Calculated properties

MnCo2Pb [Fm-3m, cubic] was studied in hybrid DFT (HSE06) (remark: doubtful), where its polycrystalline longitudinal elastic wave velocity v_l equals 3.513 km/s, its transverse sound velocity v_t of the polycrystalline aggregate equals 2.056 km/s and its Debye characteristic temperature from elastic data equals 266.4 K.
Within DFT (PBEsol), AlZn2SbSO5 [P1] is found to have an E_form of -1.54 eV/atom.